Calculated properties

the gas-phase ligand exchange Nb(CH3)F4 + Al(CH3)3 → Nb(CH3)2F3 + Al(CH3)2F by r²SCAN-D4//ωB97X-D3(BJ) (remark: not checked against measurements) -> reaction enthalpy at 298 K -27.7 kJ/mol
bare Cu2O (111) substrate, surface Cu atom (bonded to O, and to N of the adsorbate; 0.5 Å below the adsorbate-free surface's top heavy atom) beside intact adsorbed pyridine, adsorbed at a surface density of 0.81 × 10¹⁴ per cm² by PBEsol ΔSCF on r²SCAN+rVV10 geometries (remark: its lab check passed, but had no case like this; another termination may be more stable; the surface is metastable, as it has a lower form; includes a rearrangement of the slab; less sure for a transition metal in a compound) -> core-level Cu 2p3/2 binding-energy shift (relative to the substrate's own line) 0.52 eV
Ti diffusion along the Σ7 (21-30)[0001] symmetric tilt grain boundary in hcp Ru by RPBE (remark: the same calculation in r2SCAN missed its lab check) -> migration barrier of the pair of substitutional Ti and a vacancy on Ru sites (along [0001]) 1.74 eV, migration barrier of the pair of substitutional Ti and a vacancy on Ru sites (along [4-510]) 2.35 eV
polar orthorhombic (Pca21) Hf0.5Zr0.5O2 with Sr on 3.12% of the cation sites and Ta on 6.25% of the cation sites, stress-free, one quasi-random Zr15Hf14Ta2SrO64 cell, uniform polarization reversal with the polar and spacer layers swapping roles by r²SCAN+rVV10 -> mean travel of the anions relative to the cations 0.576 Å, effective charge of an anion over its travel -1.96 e
gas-phase formation of Sn(NH2)4 and CH4 from Sn(CH3)(NH2)3 and NH3 by protonolysis by ωB97X-D3(BJ) -> reaction entropy at 298 K and 1 bar -27.3 J/(mol K), zero-point contribution to the reaction enthalpy 0.3 kJ/mol
Ta replacing Cu at the (211) twin in θ CuAl2, one impurity atom per 0.74 nm² by r2SCAN (remark: not checked against measurements; a lower, rearranged form isn't counted) -> segregation energy from a substitutional site in bulk CuAl2 (negative if bound) (most stable site) -0.89 eV
ScF3(100) at its fivefold site, top Sc atom (originally bonded to 5 F) carrying 1 CH3CN, 1.62 nm² cell by r²SCAN+rVV10 (remark: includes a rearrangement of the surface) -> Bader charge of the Sc atom 2.28 e, total Bader charge of the ligands 0.09 e, outward displacement of the Sc atom 0.06 Å, length of the Sc atom's shortest bond to the surface 1.98 Å, number of the Sc atom's remaining bonds to the surface 5
amorphous InGaZnO4, O atom (of a hydroxyl; neighbours Ga at 1.88 Å (which has 4 O), In at 2.23 Å (6 O); H at 0.992 Å; 0.99 Å from the defect) at interstitial H (charge +1; as a hydroxyl; nearest metals Ga at 2.5 Å, Ga at 2.5 Å, In at 2.8 Å, In at 2.8 Å and Ga at 3.2 Å), 1 eV broadening, energy scale calibrated to ZnO's measured peak by r²SCAN with half a core hole (remark: such values missed their lab check; a learned potential made the glass; includes a lasting rearrangement of the glass) -> onset of the O K-edge absorption (where the cross-section reaches 0.25 Mb) 533.52 eV, centroid of the O K-edge absorption (over 528 to 548 eV) 540.34 eV, peak energy of the O K-edge absorption (1st of 3 peaks) 534.7 eV, peak energy of the O K-edge absorption (2nd of 3 peaks) 540.0 eV, peak energy of the O K-edge absorption (3rd of 3 peaks) 545.0 eV
bixbyite Dy2O3, dysprosium-site rhodium, at the 8a Wyckoff position with 6 O nearest neighbours, average distance 2.28 Å by DD-RSH-CAM (remark: less sure for a partly filled d or f shell; the host's gap may be too wide) -> transition level above valence band (-1/-2) 4.99 eV, transition level below conduction band (-1/-2) 1.74 eV
amorphous Ga-Zn oxide (Ga:Zn = 1:5), Zn atom (bonded to 4 O at 1.96 to 2.03 Å), defect-free, quenched sample 3 by r2SCAN (remark: such values missed their lab check; a learned potential made the glass) -> quadrupole coupling C_Q of ⁶⁷Zn -22.3 MHz, field-gradient asymmetry η 0.39
corundum (Al2O3), aluminum-site zirconium neighboring aluminum-site yttrium, charge -1, spin 1, about C1 symmetry, nucleus: O with 2 Al at 1.73 to 1.81 Å, 1 Y at 2.10 Å and 1 Zr at 2.14 Å, 2.14 Å from the atom with the most spin by HSE06 -> isotropic ¹⁷O hyperfine coupling a 3.25 MHz, axial ¹⁷O hyperfine coupling b (A∥ = a + 2b) 1.53 MHz, quadrupole coupling eQVzz/h of ¹⁷O -2.55 MHz, field-gradient asymmetry η 0.84, net spin on the atom (in its Voronoi cell) 0.082 electrons, net s spin on the atom (in its PAW sphere) -0.001 electrons
the gas-phase dissociative ionization e⁻ + PtHMe(cod) → PtH(cod)⁺ + CH3 + 2 e⁻, cod: 1,5-cyclooctadiene by ωB97M-V//ωB97X-D3(BJ) (remark: not checked against measurements) -> thermochemical threshold energy at 0 K 9.17 eV